DFT results

rev-vdW-DF2 predicts that the reaction CH2CCH* + O* → CHCCH* + OH* on Ru(10-11) has a length of the breaking C-H bond in the transition state of 1.40 Å, a dTS(H-O), forming bond of 1.31 Å, a magnitude of the imaginary frequency at the transition state in the rigid-slab approximation of 1585 cm^-1, a net charge on the adsorbate at the saddle point (Bader partitioning) of -1.35 e and a zero-point energy correction to the forward activation energy of -0.13 eV.
rev-vdW-DF2 predicts that surface decomposition of SiFI* to SiF* + I* on the Si termination of tetragonal-phase MoSi2(112) has a length of the breaking Si-I bond in the transition state of 2.63 Å, a magnitude of the imaginary frequency at the transition state in the rigid-slab approximation of 9 cm^-1, a net charge on the adsorbate at the saddle point (Bader partitioning) of -0.23 e and a zero-point energy correction to the forward activation energy of -0.01 eV.
one-shot HSE06 on r2SCAN+rVV10 orbitals and geometries predicts that a (110) slab in vacuum with 12 cation layers cleaved from bulk rock-salt AlN (space group Fm-3m) (unpassivated) (remark: not checked against measurements; the k-mesh can miss a band edge) has an energy from the valence band maximum to the vacuum level (average of both surfaces) of 5.39 eV, an electron affinity χ (two-surface average) of 2.96 eV and a calculated E_gap (counting any surface states) of 2.44 eV.
r2SCAN+rVV10 gives the etch step *Ga + *OH + HF(g) + HF(g) → *Ga-F + HF(g) + H2O(g) (HF turning OH into H2O, with a second HF as the proton's relay, with its F going to Ga) on amorphous InGaZnO4 slab with an areal density of 6.9 OH per nm² (1.16 nm² surface cell) (remark: not checked against measurements; one patch of a glass that a learned potential made; the product is barely a minimum; the surface is metastable, as it has a lower form) an E(adsorbed products) − E(separated reactants) of -1.94 eV and an E_des of both gaseous products of 1.60 eV.
ωB97X-D3(BJ) gives Rh(CH2CHCH2)(CO)2 + H2 → RhH2(CH2CHCH2)(CO)2 (gas phase, oxidative addition) (remark: a species has a lower, rearranged form) an entropy of reaction at 298 K and 1 bar of -117.5 J/(mol K) and a zero-point energy correction to the reaction enthalpy of 17.7 kJ mol⁻¹.
r2SCAN ΔSCF on r2SCAN+rVV10 geometries gives a Hf atom (in C12H29HfN3; bonded to 3 N, and to 2 O of the surface) of the adsorbed product of the step O-Hf(NEt2)3* + H → O-Hf(NEt2)2(NEtCHMe)* + H2 (earlier: Hf(NEt2)4 binds at O-H and loses NEt2 as HNEt2) on SiO2(101) (α-cristobalite, single SiOH: 4.9 nm⁻²) (θ = 0.61 nm⁻²) (remark: its lab check passed, but had no case like this; its calibration, in a metal, may not carry over; the product may have lower forms; less sure for a transition metal in a compound) a Hf 4f7/2 binding energy (referenced to the vacuum level of the adsorbate-free surface, calibrated to one measured line) of 20.81 eV.
scalar-relativistic Hartree-Fock gives an isolated neutral Li–Cs atom pair (pair energy minus the sum of the isolated-atom energies, lowest state found) (remark: not checked against measurements) an E_int at R = 1.4 Å of 14.84 eV, an E_int at R = 1.5 Å of 11.00 eV, an E_int at R = 1.6 Å of 8.231 eV, an E_int at R = 1.8 Å of 4.811 eV, an E_int at R = 2 Å of 3.040 eV and an E_int at R = 2.2 Å of 2.084 eV.
r2SCAN+rVV10 predicts that the reaction Mg(C5H5)2(g) + H* → MgC5H5* + C5H6(g) (exchange with a surface group; the molecule's C atom bonds to the surface group's H atom, and the rest of the molecule stays on the surface) at a surface N adatom on H-terminated Al0.25Ga0.75N(0001)-(2×2) with N adatoms (1.04 nm² surface cell) (remark: not checked against measurements; a higher saddle may lie on the way; one random arrangement of the alloy; the saddle covers only a later part of the step) has a forward barrier from the beginning of the reaction path of 1.36 eV, a transition state energy with respect to the isolated reactants of 0.52 eV, a reverse barrier from the adsorbed products of 0.52 eV and an overall activation energy, largest rise from any state to a later one, with desorption included of 1.54 eV.